Computed values

C16H28Cl2N4NiO8 (space group P-1)
functional: r2SCAN+rVV10
electron effective mass m*: 44.00 m_e

SrAgZn2F8 (space group #82)
functional: r2SCAN
electron effective mass m*: 7.60 m_e